DFT results

Formula & Space group & Case & Theory & Remark & Work function [eV] \\
\hline
hexagonal RhB & - & (10$\bar{1}$0)-oriented surface, 5.8 Å film & r2SCAN+rVV10 & - & 4.48 \\
V$_2$Hf$_2$C$_3$ & C2/m & (001)-oriented surface, 5.0 Å film & HSE06 & - & 3.92 \\
Mg2Rh6C & Fm-3m & (111) surface, 13.6 Å film & r²SCAN & - & 4.68 \\
Y6Al2C & Fm-3m & (111) surface, 22.1 Å film & HISS & - & 3.70 \\
Y$_6$AsSb$_5$ & C2/m & (010)-oriented surface, 12.8 Å film & GGA-PBEsol & - & 4.14 \\
Mo$_3$NbS$_8$ & - & 2D slab & rMS-RPBEl & - & 5.82 \\
Mo$_2$TaSi$_6$ & C2/m & (001)-oriented surface, 9.0 Å film & GGA-PBEsol & - & 4.20 \\
SnAuAs & C2 & (100)-oriented surface, 10.0 Å film & optB88-vdW & - & 5.04 \\
InZr$_2$N & - & thin film exposing the (11$\bar{2}$0) face, about 10 Å thick (on the ordered crystal's own axes), with Bi for the outermost In & GGA-PBEsol & - & 3.41 \\
AuNb$_2$C & R3m & (11$\bar{2}$0)-oriented surface, 7.8 Å film & HSE06 & - & 3.66 \\
ordered Hf$_{0.8}$Ti$_{0.2}$C & I4/m & (100)-oriented surface, 10.8 Å film & HSE06 & - & 3.91 \\
GaRh$_2$CaSi & I4mm & (100)-oriented surface, 4.1 Å film & r2SCAN+D3(BJ) & - & 4.10 \\
Au$_6$Ba$_2$Ge$_3$ & P$\bar{6}$2m & (10$\bar{1}$0)-oriented surface, 6.8 Å film & r2SCAN+SOC & - & 2.99 \\
Sn$_2$Sc$_6$O & - & thin film exposing the (0001) face, about 10 Å thick (on the ordered crystal's own axes), with Al for the outermost Sc & r²SCAN & - & 4.01 \\
PtIr & R$\bar{3}$m & (10$\bar{1}$1)-oriented surface, 9.5 Å film & r²SCAN & - & 5.53 \\
ordered Ga$_{0.5}$Al$_{0.5}$As & P$\bar{3}$m1 & (11$\bar{2}$0)-oriented surface, 11.2 Å film & LDA & - & 5.57 \\
NiSrGe$_2$ & Cmcm & (001)-oriented surface, 6.3 Å film & GGA-PBEsol & - & 3.70 \\
ScV2Ga4 & I4/mmm & (101) surface, 8.0 Å film & GGA-PBEsol & - & 4.64 \\
Cu$_5$Ni & P$\bar{3}$m1 & (10$\bar{1}$0)-oriented surface, 6.5 Å film & r²SCAN & - & 4.52 \\
Ti2FeAl3 & P63/mmc & (10-10) surface, 4.4 Å film & HSE06 & doubtful & 3.92 \\
Zn$_8$Pd & I4/mmm & (100)-oriented surface, 8.1 Å film & GGA-PBEsol & - & 4.00 \\
YHf2Zr3N6 & C2/m & (100) surface, 20.6 Å film & r2SCAN+D3(BJ) & - & 2.18 \\
Sn$_4$Ag$_3$ & C2/m & (001)-oriented surface, 16.6 Å film & HSE06 & - & 4.18 \\
Hf3NbCN2 & Imm2 & (100) surface, 11.1 Å film & HSE06 & - & 3.02 \\